Computed values

CdCl2·2H2O (C2/m) was studied in r2SCAN+rVV10, where its quadrupole coupling size (Cl) equals 10.4 MHz and its highest NQR line (Cl) equals 5.48 MHz. Within r2SCAN+U, LaCrO3 (Pnma) is found to have a quadrupole coupling size (Cr) of 0.693 MHz and a highest NQR line (Cr) of 0.349 MHz. Sc2GaVO6 (R3) was studied in r2SCAN+U, where its quadrupole coupling size (V) equals 10.4 MHz and its highest NQR line (V) equals 2.22 MHz. As1 Te4 V1 (C2/m) was studied in r2SCAN+rVV10, where its quadrupole coupling size (As) equals 41.8 MHz and its highest NQR line (As) equals 23.5 MHz. Within DFT (r2SCAN), Ge1 La1 Rh6 Si3 (P-6m2) is found to have a quadrupole coupling size (Ge) of 11.2 MHz, a highest NQR line (Ge) of 1.87 MHz, a field gradient Vzz (Si) of 2.86 ×10²¹ V/m² and a field gradient's asymmetry (Si) of 0.25. Na3Pt4Ge4 (I-43m) was studied in DFT (r2SCAN), where its quadrupole coupling size (Ge) equals 74.8 MHz and its highest NQR line (Ge) equals 12.5 MHz. Be1 Cs2 I5 (Cm) was studied in r2SCAN+rVV10, where its quadrupole coupling size (Be) equals 0.366 MHz and its highest NQR line (Be) equals 0.188 MHz. Ag4 Ca2 Sr1 (Immm) was studied in DFT (r2SCAN), where its quadrupole coupling size (Ca) equals 0.408 MHz and its highest NQR line (Ca) equals 0.085 MHz. K1 Li2 Rb1 S2 (P4mm) was studied in DFT (r2SCAN), where its quadrupole coupling size (K) equals 1.74 MHz, its highest NQR line (K) equals 0.869 MHz, its field gradient Vzz (Li) equals 0.085 ×10²¹ V/m², its field gradient's asymmetry (Li) equals 0.23, its quadrupole coupling size (Li) equals 0.083 MHz and its highest NQR line (Li) equals 0.042 MHz. Within DFT (r2SCAN), Cl2 F2 K1 Rb1 (I4mm) is found to have a quadrupole coupling size (K) of 0.597 MHz and a highest NQR line (K) of 0.299 MHz. CuGaO2 (I-42d) was studied in DFT (r2SCAN), where its quadrupole coupling size (Ga) equals 5.48 MHz, its highest NQR line (Ga) equals 2.74 MHz, its field gradient Vzz (O) equals 4.31 ×10²¹ V/m², its field gradient's asymmetry (O) equals 0.95, its quadrupole coupling size (O) equals 2.67 MHz and its highest NQR line (O) equals 0.711 MHz. Within DFT (r2SCAN), La2 Pd2 Zn3 (C2/m) is found to have a quadrupole coupling size (Pd) of 225 MHz and a highest NQR line (Pd) of 65.3 MHz. Within DFT (r2SCAN), Cu2 Gd1 O2 Te2 Y1 (P4mm) is found to have a quadrupole coupling size (O) of 0.232 MHz and a highest NQR line (O) of 0.064 MHz. SrCu9Al4 (I4/mcm) was studied in DFT (r2SCAN), where its quadrupole coupling size (Al) equals 5.09 MHz and its highest NQR line (Al) equals 1.53 MHz. Within r2SCAN+rVV10, Ca2 La1 Se3 (Immm) is found to have a quadrupole coupling size (La) of 6.35 MHz and a highest NQR line (La) of 1.34 MHz. Within DFT (r2SCAN), Mo1 Nb3 Ta1 (Cm) is found to have a quadrupole coupling size (Mo) of 0.556 MHz and a highest NQR line (Mo) of 0.166 MHz. Fe4ZnGaC2 (P-6m2) was studied in DFT (r2SCAN), where its quadrupole coupling size (Ga) equals 42.3 MHz, its highest NQR line (Ga) equals 21.2 MHz, its field gradient Vzz (C) equals 0.48 ×10²¹ V/m² and its field gradient's asymmetry (C) equals 0.00. Within DFT (r2SCAN), Pt1 Ta1 Ti2 (P42/mmc) is found to have a quadrupole coupling size (Ta) of 1447 MHz and a highest NQR line (Ta) of 310 MHz. Within r2SCAN+rVV10, O1 Se2 Sn1 Y1 (P4/nmm) is found to have a quadrupole coupling size (O) of 0.854 MHz and a highest NQR line (O) of 0.256 MHz. Bi1 Ga1 O6 Te1 (P312) was studied in DFT (r2SCAN), where its quadrupole coupling size (O) equals 6.16 MHz and its highest NQR line (O) equals 1.64 MHz. Within DFT (r2SCAN), Ga1 La1 N1 Pd1 (P4/nmm) is found to have a quadrupole coupling size (Ga) of 34.3 MHz, a highest NQR line (Ga) of 17.1 MHz, a field gradient Vzz (N) of 0.12 ×10²¹ V/m², a field gradient's asymmetry (N) of 0.00, a quadrupole coupling size (N) of 0.059 MHz and a highest NQR line (N) of 0.044 MHz. Ga1 In1 Ti6 (Pm-3) was studied in DFT (r2SCAN), where its quadrupole coupling size (In) equals 2.89 MHz, its highest NQR line (In) equals 0.466 MHz, its field gradient Vzz (Ga) equals 0.18 ×10²¹ V/m², its field gradient's asymmetry (Ga) equals 0.85, its quadrupole coupling size (Ga) equals 0.743 MHz and its highest NQR line (Ga) equals 0.414 MHz. Within DFT (r2SCAN), Ca2 Cr1 Mg1 N4 (Pmn21) is found to have a quadrupole coupling size (Mg) of 3.00 MHz, a highest NQR line (Mg) of 0.884 MHz, a field gradient Vzz (Cr) of 2.89 ×10²¹ V/m², a field gradient's asymmetry (Cr) of 0.69, a quadrupole coupling size (Cr) of 10.5 MHz and a highest NQR line (Cr) of 5.64 MHz. Within DFT (r2SCAN), Al1 La1 Mg1 (Imma) is found to have a quadrupole coupling size (Mg) of 1.87 MHz, a highest NQR line (Mg) of 0.542 MHz, a field gradient Vzz (Al) of 1.97 ×10²¹ V/m², a field gradient's asymmetry (Al) of 0.07, a quadrupole coupling size (Al) of 6.98 MHz and a highest NQR line (Al) of 2.09 MHz.